First-principles data

Calculations on an O atom (bonded to 2 Ga and 1 Zn; 3.31 Å from the defect) at an O vacancy (charge 0; the missing O was bonded to 2 In and 1 Zn; nearest metals In at 1.6 Å, In at 1.7 Å, Zn at 2.2 Å, Ga at 3.2 Å and Zn at 3.3 Å) in low-density amorphous InGaZnO4 (5.24 g/cm³) with r2SCAN (remark: not checked against measurements; a learned potential made the glass; with the core hole its sign may differ) yield an initial-state O 1s core-level shift (CLS) from the mean O binding energy in the defect-free film of 0.15 eV and an initial-state O 1s core-level shift (CLS) from the same atom's binding energy in the pristine structure of 0.12 eV.